First-principles data

compound	space group	system	theory	remark	top optical phonon [cm-1]	expt.
D019 GaTi3	-	+1.5% isotropic strain within the (0001) plane	PET-OMat-S (machine-learned potential)	without LO-TO splitting	265	-
Al4Rh	R-3m, #166	-	MACE-MPA-0 (machine-learned potential)	without LO-TO splitting	282	-
PtS2	-	2D sheet	DFT (PBEsol)	without LO-TO splitting	335	-
AlTi6N7	C2/m, #12	-	DFT (PBE)	without LO-TO splitting	587	-
NbYO4	P2/c, #13	-	SevenNet-l3i5 (machine-learned potential)	without LO-TO splitting	772	NbYO4 (M fergusonite (monoclinic), C2/c): highest zone-centre phonon = 815 cm⁻¹ (powder, Raman-active modes only, Raman spectroscopy)
ZnGeO2	P4mm	-	rev-vdW-DF2	without LO-TO splitting	561	-
MgReSbBi	I4/mmm, #139	-	MACE-MPA-0 (machine-learned potential)	without LO-TO splitting	218	-
PtPdGe	Pm, #6	-	PET-OMAD-S (machine-learned potential)	without LO-TO splitting	249	-